ordered Si0.5Ge0.5 in Pmma, under biaxial strain of -0.5% in the (001) plane | GGA-PBE | frequency of the lowest Γ-point optical mode (negative values denote imaginary frequencies): 99.59 cm⁻¹
Ta2WCo9 in P-3m1 | SevenNet-l3i5 (machine-learned potential) | frequency of the lowest Γ-point optical mode (negative values denote imaginary frequencies): 71.79 cm⁻¹
Ru, under biaxial strain of +1.5% in the (0001) plane | EAM (force field) | frequency of the lowest Γ-point optical mode (negative values denote imaginary frequencies): 187.7 cm⁻¹
gray As in R-3m, +2.4% axial strain in the [1-100] direction | r2SCAN+rVV10 | frequency of the lowest Γ-point optical mode (negative values denote imaginary frequencies): 164.7 cm⁻¹
rock-salt ScSb, +2% axial strain in the [001] direction | revPBE | frequency of the lowest Γ-point optical mode (negative values denote imaginary frequencies): 176.5 cm⁻¹
Si in C2/m | Tersoff (force field) | frequency of the lowest Γ-point optical mode (negative values denote imaginary frequencies): 95.26 cm⁻¹
MnPtNi6 in P4/mmm | MACE-MPA-0 (machine-learned potential) | frequency of the lowest Γ-point optical mode (negative values denote imaginary frequencies): 114.6 cm⁻¹
ordered In0.5Al0.5YN2 in P-4m2 | GGA-PBEsol | frequency of the lowest Γ-point optical mode (negative values denote imaginary frequencies): 99.24 cm⁻¹
ZrSnO4 in P-4m2 | GGA-PBE | frequency of the lowest Γ-point optical mode (negative values denote imaginary frequencies): 45.66 cm⁻¹
ordered SrZr0.5Hf0.5O3 in Amm2 | MACE-MPA-0 (machine-learned potential) | frequency of the lowest Γ-point optical mode (negative values denote imaginary frequencies): 18.59 cm⁻¹
SrPtSb in P-6m2, under biaxial strain of +1.5% in the (0001) plane | PET-OMat-S (machine-learned potential) | frequency of the lowest Γ-point optical mode (negative values denote imaginary frequencies): 53.05 cm⁻¹
CdZnS2 in P3m1, +2% biaxial strain in the (0001) plane | GGA-PBEsol | frequency of the lowest Γ-point optical mode (negative values denote imaginary frequencies): 53.73 cm⁻¹ | direction-averaged optical dielectric constant: 6.178 | isotropically averaged refractive index n(λ → ∞): 2.486
ordered W0.5Mo0.5S2 in P-3m1, under biaxial strain of +0.5% in the (0001) plane | PBE+D3(BJ) | frequency of the lowest Γ-point optical mode (negative values denote imaginary frequencies): 21.79 cm⁻¹ | direction-averaged optical dielectric constant: 12.26 | isotropically averaged refractive index n(λ → ∞): 3.502
Ga2NTe in R-3m | PET-OMat-S (machine-learned potential) | frequency of the lowest Γ-point optical mode (negative values denote imaginary frequencies): -282.6 cm⁻¹
B20 CoSi in P213, +2.4% biaxial strain in the (001) plane | GGA-PBEsol | frequency of the lowest Γ-point optical mode (negative values denote imaginary frequencies): 179.0 cm⁻¹
Ca2NCl in R-3m, -3% uniaxial strain along [0001] | GGA-PBEsol | frequency of the lowest Γ-point optical mode (negative values denote imaginary frequencies): 146.3 cm⁻¹ | direction-averaged optical dielectric constant: 4.820
Mg2TlGa in F-43m | PET-OMat-S (machine-learned potential) | frequency of the lowest Γ-point optical mode (negative values denote imaginary frequencies): 80.80 cm⁻¹
TaRuCoAl in P4mm, under biaxial strain of -0.75% in the (001) plane | PET-OMAD-S (machine-learned potential) | frequency of the lowest Γ-point optical mode (negative values denote imaginary frequencies): 150.2 cm⁻¹
Ge2Si in I-4m2, under biaxial strain of -1% in the (001) plane | Tersoff (force field) | frequency of the lowest Γ-point optical mode (negative values denote imaginary frequencies): 138.0 cm⁻¹
PbGe2C in P-6m2 | GGA-PBE (remark: doubtful: differences from other cells or methods may come from unequal k-meshes, smearings or other settings) | frequency of the lowest Γ-point optical mode (negative values denote imaginary frequencies): 32.66 cm⁻¹
Ba3Sc2O6 in I4/mmm | MACE-MPA-0 (machine-learned potential) | frequency of the lowest Γ-point optical mode (negative values denote imaginary frequencies): 64.09 cm⁻¹
GaS in R3m, in the unit cell of GaSe | PBE+D3(BJ) | frequency of the lowest Γ-point optical mode (negative values denote imaginary frequencies): 68.06 cm⁻¹
LiMgAlF6 in P312 | PET-MAD-S 1.6 (machine-learned potential) | frequency of the lowest Γ-point optical mode (negative values denote imaginary frequencies): 191.4 cm⁻¹
Pt3S2Se4 in C2/m, -1.6% biaxial strain in the (001) plane | PET-MAD-S 1.6+D3(BJ) (machine-learned potential) | frequency of the lowest Γ-point optical mode (negative values denote imaginary frequencies): 86.57 cm⁻¹